We ran r2SCAN meta-GGA on intermetallic Fe₂Pt₃Ni(1 0 1) (space group P4/mmm, No. 123) (film thickness 10.4 Å) and found that its density of states N(E) averaged over approximately EF ± 0.2 eV is 0.724 states/eV per atom, its spin polarization near the Fermi level is -53.65 % and its largest single-site spin moment (m_max) is 3.375 μB. When the (110) surface of Pd4Ag (space group Immm) (9.0 Å film) is calculated with N12, the density of states N(E) averaged over approximately EF ± 0.2 eV is 1.807 states/eV per atom. We ran mBEEF on the (100) surface of CaScSb (space group I4/mmm) (8.9 Å film) and found that its density of states N(E) averaged over approximately EF ± 0.2 eV is 1.206 states/eV per atom. We ran DFT (PBEsol) on TiPt2Cu (space group P4/mmm) and found that its density of states N(E) averaged over approximately EF ± 0.2 eV is 0.383 states/eV per atom, its ⟨vF⟩ is 5.057 10⁵ m/s, its C11 is 245.0 GPa, its C12 is 247.2 GPa, its C13 is 147.9 GPa and its C33 is 441.6 GPa. We ran DFT (PBEsol) on intermetallic Hf₈Sn(1 0 0) (space group I4/mmm, No. 139) (film thickness 18.9 Å) and found that its density of states N(E) averaged over approximately EF ± 0.2 eV is 1.083 states/eV per atom. When intermetallic NbCo₃Al₂(1 1 0) (space group P4/mmm, No. 123) (film thickness 7.8 Å) is calculated with DFT (PBEsol), the density of states N(E) averaged over approximately EF ± 0.2 eV is 0.950 states/eV per atom. We ran r²SCAN+SOC on the (110) surface of W8Ru (space group I4/mmm) (13.3 Å film) and found that its density of states N(E) averaged over approximately EF ± 0.2 eV is 0.821 states/eV per atom. We ran DFT-LDA on the (100) surface of Hf2TaMoSi2 (space group Pmn21) (5.3 Å film) and found that its density of states N(E) averaged over approximately EF ± 0.2 eV is 0.896 states/eV per atom. When intermetallic PdNi₆(112̄0) (space group R3̄m, No. 166) (film thickness 3.8 Å) is calculated with DFT (PBEsol), the density of states N(E) averaged over approximately EF ± 0.2 eV is 1.762 states/eV per atom, the spin polarization near the Fermi level is -77.74 % and the largest single-site spin moment (m_max) is 0.875 μB. When CN₃Nb₃Zr(112̄0) (space group P3m1, No. 156) (film thickness 4.6 Å) is calculated with MS-B86bl, the density of states N(E) averaged over approximately EF ± 0.2 eV is 0.604 states/eV per atom. When the (100) surface of CoCrAs2 (space group Pmn21) (10.4 Å film) is calculated with r2SCAN meta-GGA, the density of states N(E) averaged over approximately EF ± 0.2 eV is 0.469 states/eV per atom, the spin polarization near the Fermi level is 18.95 % and the largest single-site spin moment (m_max) is 3.390 μB. We ran DFT (PBEsol) on intermetallic MoCu(1 1 0) (space group P4/mmm, No. 123) (film thickness 7.2 Å) and found that its density of states N(E) averaged over approximately EF ± 0.2 eV is 0.861 states/eV per atom. We ran r2SCAN meta-GGA on the (010) surface of WP2 (space group C2/m) (9.4 Å film) and found that its density of states N(E) averaged over approximately EF ± 0.2 eV is 0.405 states/eV per atom. We ran DFT (PBEsol) on the (100) surface of La2SbO2 (space group I4/mmm) (8.0 Å film) (remark: doubtful) and found that its density of states N(E) averaged over approximately EF ± 0.2 eV is 0.253 states/eV per atom. When intermetallic Ni₂InGa₂ (space group P3̄m1, No. 164) is calculated with DFT-LDA, the density of states N(E) averaged over approximately EF ± 0.2 eV is 0.328 states/eV per atom. We ran DFT (PBEsol) on Sr2MgZn (space group P4/mmm) and found that its density of states N(E) averaged over approximately EF ± 0.2 eV is 0.753 states/eV per atom and its ⟨vF⟩ is 4.294 10⁵ m/s. We ran vdW-DF3-opt2 on intermetallic RhSn₄(0 0 1) (space group I4₁/acd, No. 142) (film thickness 5.8 Å) and found that its density of states N(E) averaged over approximately EF ± 0.2 eV is 0.548 states/eV per atom. We ran r2SCAN meta-GGA on a (11-20) film of Pt2Zn4AlSi (about 10 Å thick (on the ordered crystal's own axes), with Ni for the outermost Pt) and found that its density of states N(E) averaged over approximately EF ± 0.2 eV is 0.283 states/eV per atom. When intermetallic BaZnAl₂ (space group R3̄m, No. 166) is calculated with HSE06 hybrid DFT, the density of states N(E) averaged over approximately EF ± 0.2 eV is 0.466 states/eV per atom and the ⟨vF⟩ is 5.476 10⁵ m/s. When the (110) surface of FePt4Pd (space group P4/mmm) (7.7 Å film) is calculated with r2SCAN meta-GGA, the density of states N(E) averaged over approximately EF ± 0.2 eV is 0.953 states/eV per atom, the spin polarization near the Fermi level is -22.93 % and the largest single-site spin moment (m_max) is 3.565 μB. We ran DFT (PBEsol) on a (001) film of TaPt2 (about 10 Å thick, with Ag for the outermost Pt) and found that its density of states N(E) averaged over approximately EF ± 0.2 eV is 0.752 states/eV per atom. When intermetallic Ba₃Al₄(1 0 0) (space group Immm, No. 71) (film thickness 11.4 Å) is calculated with HISS, the density of states N(E) averaged over approximately EF ± 0.2 eV is 0.857 states/eV per atom. When the (110) surface of Pd3CuGa2 (space group P4/mmm) (8.9 Å film) is calculated with HSE06 hybrid DFT, the density of states N(E) averaged over approximately EF ± 0.2 eV is 0.295 states/eV per atom. We ran r2SCAN meta-GGA on intermetallic Ru₄FeGa₅(1 1 0) (space group P4/mmm, No. 123) (film thickness 6.3 Å) and found that its density of states N(E) averaged over approximately EF ± 0.2 eV is 0.674 states/eV per atom, its spin polarization near the Fermi level is -33.65 % and its largest single-site spin moment (m_max) is 3.056 μB. When intermetallic CoNi₃Cu₂(1 1 0) (space group P4mm, No. 99) (film thickness 3.5 Å) is calculated with DFT-LDA, the density of states N(E) averaged over approximately EF ± 0.2 eV is 1.467 states/eV per atom and the largest single-site spin moment (m_max) is 1.820 μB. We ran HSE06 hybrid DFT on the (100) surface of RuGeSi (space group P4/nmm) (10.2 Å film) and found that its density of states N(E) averaged over approximately EF ± 0.2 eV is 0.265 states/eV per atom. When the (0 1 0) surface of Fe₂C (iron carbide) (space group Pbcm, No. 57) (film thickness 9.7 Å) is calculated with GAM, the density of states N(E) averaged over approximately EF ± 0.2 eV is 0.631 states/eV per atom, the spin polarization near the Fermi level is -37.27 % and the largest single-site spin moment (m_max) is 3.057 μB. We ran r2SCAN meta-GGA on a slab model of the (100) surface of LaTaGe (lanthanum tantalum germanide) (thickness ≈ 8 Å, indices referred to the ordered cell, Y substituted for the outermost La) and found that its density of states N(E) averaged over approximately EF ± 0.2 eV is 0.750 states/eV per atom. We ran WC on a slab model of the (110) surface of intermetallic ScAuZnAl (t ≈ 9 Å, outermost Zn atoms replaced with Cd) and found that its density of states N(E) averaged over approximately EF ± 0.2 eV is 0.411 states/eV per atom. We ran LDA (VWN) on intermetallic LaIrAl₃(1 0 0) (space group I4mm, No. 107) (film thickness 4.3 Å) and found that its density of states N(E) averaged over approximately EF ± 0.2 eV is 0.689 states/eV per atom. We ran DFT-LDA on the (0 0 1) surface of Zr₃CoGe₂ (zirconium cobalt germanide) (space group Pnma, No. 62) (film thickness 15.6 Å) and found that its density of states N(E) averaged over approximately EF ± 0.2 eV is 0.832 states/eV per atom. When intermetallic FeCo₃ (space group R3̄m, No. 166) is calculated with PBEsol+SOC, the density of states N(E) averaged over approximately EF ± 0.2 eV is 1.112 states/eV per atom, the largest single-site spin moment (m_max) is 2.240 μB and the largest single-atom μ_orb (magnitude) is 0.072 μB.